Calculated properties

Compound	Space group	System	Functional	Remark	Result
hydrogenated amorphous silicon carbonitride (a-SiCN:H, 39 at.% H, Si36N22C28H54 cell)	-	reaction Si-CH3 + NH3 → Si-NH2 + CH4 of one molecule with one Si-CH3 bond, lowest found in a search over such bonds	r2SCAN on r2SCAN+rVV10 geometries	barely checked against measurements; the glass is a bond-switching model; probably about 0.2 eV too low, to judge by coupled cluster on molecules	transition-state energy (relative to the free gas and the empty glass) 1.77 eV
an isolated pair of neutral Nb and Mo atoms	-	lowest electronic state found, head-on collision, by centre-of-mass energy	scalar-relativistic Hartree-Fock	not checked against measurements	distance of closest approach (at 3000 eV) 0.4733 Å
α-molybdenum disilicide	I4/mmm	substitutional iron impurity at the molybdenum site	RPBE	not checked against measurements	lowest principal value of the elastic dipole (positive if it expands the crystal) -5.9 eV; middle principal value of the elastic dipole (positive if it expands the crystal) -3.8 eV; highest principal value of the elastic dipole (positive if it expands the crystal) -3.8 eV
thermal ALD of Ni2Si on Ni-terminated δ-Ni2Si(100) (axes b < a < c) from Ni(EtCp)2, then SiH3N(CH3)2	-	doses: 10 Pa for 2 s then 100 Pa for 10 s, with 5 s purges	a mean-field microkinetic model on RPBE//rev-vdW-DF2 (worse than guessing on published processes)	this model missed its lab check; growth from the precursor alone may be false; the model has no sink for the precursor's carbon, so any that stays limits growth; saturation is unsure, as dense layers rebuild the surface; no growth of Ni2Si; that may be false, as this functional puts deposition too far uphill	net Ni growth per cycle (400 °C) 0.00 atoms/nm²; net Si growth per cycle (400 °C) 0.00 atoms/nm²
In-doped tetragonal (P42/nmc) ZrO2 with In on 6.25% of cation sites and compensating vacancies on 1.56% of O sites	-	clamped to the polar phase's (111) plane at +2% biaxial strain, in its own lowest orientation, one quasi-random Zr30In2O63 cell	LDA	the same calculation in r2SCAN+rVV10 missed its lab check; the tetragonal cell is distorted, and is tetragonal only on average	mean static permittivity (at fixed strain) 35.4; static permittivity normal to the film (at fixed strain, with its fourfold axis at about 55° to the film's normal) 27.6; lowest principal static permittivity (at fixed strain) 20.6; middle principal static permittivity (at fixed strain) 33.7; highest principal static permittivity (at fixed strain) 51.8
clean (111) surface of copper	-	reaction [C2H5S]* + Ru(tmm)(CO)3 → [C2H5S]Ru(tmm)(CO)2* + CO (Ru(tmm)(CO)3 = tricarbonyl(trimethylenemethane)ruthenium) at a full inhibitor layer of ethanethiol (bound by EtSH → C2H5S* + ½ H2; 6.1 per nm²), less one molecule per cell,, 1.48 nm² cell, gas at 10 Pa	transition-state theory on r2SCAN+rVV10	not checked against measurements; from a constrained structure, not a true saddle; with estimated vibrations	log10 of the net rate per site in s⁻¹, ignoring competing reactions (150 °C) -18.5; log10 of the net rate per site in s⁻¹, ignoring competing reactions (250 °C) -15.1; log10 of the net rate per site in s⁻¹, ignoring competing reactions (350 °C) -12.7
gas-phase DEA reaction GeH(OH)2 + e⁻ → Ge(OH)2 + H⁻	-	-	PBE0-D3(BJ)//ωB97X-D3(BJ)	not checked against measurements	thermochemical threshold energy at 0 K 0.52 eV
gas-phase dissociative electron attachment e⁻ + TeH(iPr) → TeH + iPr⁻	-	-	ωB97M-V//ωB97X-D3(BJ)	not checked against measurements	thermochemical threshold energy at 0 K 2.30 eV
a-InGaO (In:Ga = 1:5)	-	O atom (bonded to 3 Ga; 3.14 Å from the defect) at interstitial H (charge +1; as a hydroxyl; nearest metals Ga at 2.5 Å, Ga at 2.5 Å, Ga at 2.7 Å, Ga at 2.8 Å and Ga at 3.1 Å)	r²SCAN	such values missed their lab check; a learned potential made the glass	quadrupole coupling C_Q of ¹⁷O 3.46 MHz; field-gradient asymmetry η 0.40
Si(100)-(2×1), with one H on each dimer atom	-	reaction Si-H* + BCl3 → Si-Cl* + BHCl2, 1.18 nm² cell	r2SCAN+rVV10	-	Si-Cl distance at the transition state (a bond that the reaction forms) 2.67 Å; B-H distance at the transition state (a bond that the reaction forms) 1.28 Å; Si-H distance at the transition state (a bond that the reaction breaks) 1.73 Å; B-Cl distance at the transition state (a bond that the reaction breaks) 1.89 Å; lower bound on the transition state's imaginary frequency 150 cm-1; zero-point correction to the transition-state energy (relative to the separated reactants) 0.04 eV
the gas-phase reaction Si(OMe)4 + NH3 → Si(NH2)(OMe)3 + MeOH	-	-	ωB97M(2)//PBE0-D3(BJ)	not checked against measurements; the barrier from the reactants' complex may be much higher	activation enthalpy at 298 K (one step, from separated reactants) 120.0 kJ/mol
Ga2O3 in the amorphous phase	-	O atom (bonded to 3 Ga; 3.19 Å from the defect) at an O vacancy holding one H (charge -1; as H on metal; the missing O was bonded to 3 Ga; nearest metals Ga at 1.6 Å, Ga at 1.9 Å, Ga at 2.4 Å, Ga at 3.2 Å and Ga at 3.5 Å)	LAK on r2SCAN geometries	such values missed their lab check; a learned potential made the glass; metals trap two of the electrons, and in HSE06 such forms are almost never as stable as charge +1	quadrupole coupling C_Q of ¹⁷O 5.02 MHz